Computed values

Task: estimate the HSE06 result for CsNaS3 (Cmc21).
Answer: formation energy per atom -0.81 eV/atom